Computed values

r2SCAN predicts that the 60 Zn atoms in amorphous ternary oxide containing gallium and zinc in a mole ratio of 1 to 5 (sample 6, generated by quenching, no defect introduced) (remark: not checked against measurements; a learned potential made the glass) has a std dev of initial-state ΔBE(Zn 1s) over atomic sites of 0.23 eV, a minimum initial-state Zn 1s binding energy shift relative to the mean of -0.45 eV and a largest upward shift of the Zn 1s core-level binding energy from its site-averaged value (initial-state model) of 0.60 eV.